Crystal, Case, Method, Remark, Result
clean TiN(100), "reaction C2H5S* → C2H4 + SH* at a full inhibitor layer of diethyl disulfide (bound by Et2S2 → 2 C2H5S*; 2.8 per nm²), 1.78 nm² periodic slab model", optB88-vdW//r²SCAN+rVV10, r2SCAN+rVV10 missed its lab check on layers' densities and losses, ΔE_rxn to the adsorbed products 0.96 eV; reaction energy to the separated products 1.39 eV; desorption energy of the gaseous by-product 0.43 eV
a-HfO2 slab with 6.7 surface OH per nm², "reaction [C3H4F3S]* + HfCl4 → Cl* + [C3H4F3S]HfCl3 at a full inhibitor layer of CF3C2H4SH (bound by CF3C2H4SH + OH* → C3H4SF3* + H2O; 3.3 per nm²), less one molecule per cell,, 1.19 nm² periodic slab model", ωB97M-V//r²SCAN+rVV10, not checked against measurements; one patch of a glass that a learned potential made, reaction energy from the separated reactants to the separated products 0.72 eV
bare tungsten(110), "reaction C5H14NSi* → CH2* + C4H12NSi* at a full inhibitor layer of (dimethylamino)trimethylsilane (bound by SiMe3(NMe2) → SiC5H14N* + ½ H2; 2.0 per nm²), 1.48 nm² periodic slab model", RPBE//r²SCAN+rVV10, r2SCAN+rVV10 missed its lab check on layers' densities and losses; the products may lie far above their lowest places, ΔE_rxn to the adsorbed products 0.00 eV
bare ruthenium(0001), "reaction Ru(tmm)(CO)3 → Ru(tmm)(CO)2* + CO* (Ru(tmm)(CO)3 = tricarbonyl(trimethylenemethane)ruthenium) at a full inhibitor layer of (3-aminopropyl)triethoxysilane (bound by APTES → SiC9H22NO3* + ½ H2; 1.3 per nm²), less one molecule per cell,, 1.57 nm² periodic slab model", optB88-vdW//r²SCAN+rVV10, not checked against measurements, energy change of reaction from isolated reactants to adsorbed products -3.43 eV
a-SiO2 slab with 4.1 surface OH per nm², "reaction O-H* + Cu(dmap)2 → O-Cu(dmap)* + Hdmap (Cu(dmap)2 = bis(1-dimethylamino-2-propoxo)copper), 1.45 nm² periodic slab model", ωB97M-V//r²SCAN+rVV10, not checked against measurements; one patch of a glass that a learned potential made; the slab has a lower form, energy change of reaction from isolated reactants to adsorbed products -1.91 eV; reaction energy from the separated reactants to the separated products -0.67 eV; desorption energy of the gaseous by-product 1.24 eV
bare copper(111), "reaction C12H28NSi* + H2 → SiMe2(nOct)(NMe2) + H* at a full inhibitor layer of (dimethylamino)dimethyl(octyl)silane (bound by SiMe2(nOct)(NMe2) → SiC12H28N* + ½ H2; 1.3 per nm²), 1.48 nm² periodic slab model", optB88-vdW//r²SCAN+rVV10, r2SCAN+rVV10 missed its lab check on layers' densities and losses, energy change of reaction from isolated reactants to adsorbed products -0.90 eV; reaction energy from the separated reactants to the separated products 0.89 eV; desorption energy of the gaseous by-product 1.79 eV
"amorphous WO3 with 4.1 OH per nm² (a model of tungsten's native oxide), carrying the product of O-H* + Ru(cymene)(chd) → O-Ru(chd)(cymene·H)*", "reaction Ru(chd)(cymene·H)* + H2 → RuH(chd)* + cymene·H2 (with further changes of bonds), 1.46 nm² periodic slab model", HSE06-D3(BJ)//r²SCAN+rVV10, not checked against measurements; one patch of a glass that a learned potential made; other bonds change too, energy change of reaction from isolated reactants to adsorbed products -0.59 eV; reaction energy from the separated reactants to the separated products 1.04 eV; desorption energy of the gaseous by-product 1.63 eV
"Si(100)-(2×1), with one H on each dimer atom, carrying the product of Si-H* + Ru(EtCp)(dmpd) → Si-Ru(EtCp)* + Hdmpd", "reaction Ru(EtCp)* + H2 → RuH* + EtCpH, 1.18 nm² periodic slab model", optB88-vdW//r²SCAN+rVV10, not checked against measurements; other bonds change too; the reference surface relaxed to a lower form, energy change of reaction from isolated reactants to adsorbed products -0.95 eV; reaction energy from the separated reactants to the separated products 1.41 eV; desorption energy of the gaseous by-product 2.37 eV
amorphous MoO3 with 4.1 OH/nm² (model of the native oxide on Mo), "reaction Hf(NMe2)4 → Hf(NMe2)3* + NMe2* (Hf(NMe2)4 = tetrakis(dimethylamido)hafnium) at a full inhibitor layer of butylphosphonic acid (bound by BuPO3H2 + OH* → PC4H10O3* + H2O; 3.4 per nm²), less one molecule per cell,, 1.46 nm² periodic slab model", r²SCAN+rVV10, not checked against measurements; a structure isn't fully relaxed; one patch of a glass that a learned potential made; other bonds change too; the reference layer relaxed to a lower form, energy change of reaction from isolated reactants to adsorbed products -2.57 eV